Computed values

[PBE] Y2TaNbO8 in C2, +1.5% [010] uniaxial strain: volume = 13 Å³ per atom
[AM05] Mn6ZnGeC2 in P4/mmm, +1% [001] uniaxial strain: magnetic moment = 0.8 μB per atom